DFT results

formula, case, method, remark, ground-state Bader charge of O [e], "Bader atomic charge q(O) in the core-hole final state, hole charge counted [e]"
α-cristobalite SiO2(101) with 4.9 single silanols per nm², "surface O atom (bonded to Si, and to Hf of the adsorbate; 0.3 Å below the adsorbate-free surface's top heavy atom) beside the adsorbed product of the step O-HfI3* + H2S → O-HfI2(SH)* + HI (earlier: HfI4 binds at O-H and loses I as HI), coverage 0.61 per nm²", r2SCAN on r2SCAN+rVV10 geometries, the product may have lower forms, -1.43, -0.83